Computed values

According to r²SCAN, the Sc2FeC2(001) surface (C2/m) (d_slab = 10.8 Å) has a density of states within about 0.2 eV of the Fermi energy of 0.475 states/eV per atom, a spin polarization around the Fermi energy of 1.72 % and a maximum spin magnetic moment on a single atom of 1.699 μ_B.